Simulation summary

[r2SCAN+rVV10] (2×1) reconstruction of clean Si(001), band of the rock of GeH3 bonded to Ge (2 modes per cell) at the reacting site after the step GeH4(g) → GeH3* + H* (at neighbouring atoms of two dimers in one row (bare Si and bare Ge)), 2.4 nm² cell (remark: not checked against measurements; the product may have lower forms): absolute IR intensity A per cell (E-field perpendicular to the surface) = 0.7 km/mol